With rev-vdW-DF2, we obtain for NH3 adsorbed on the MeCp-precovered Ir(111) surface (1.9 MeCp/nm²) (periodic surface cell of 1.61 square nanometres) a shortest adsorbate-to-substrate N–Ir bond distance of 2.16 Å and a maximum N–H bond distance in the adsorbate of 1.03 Å.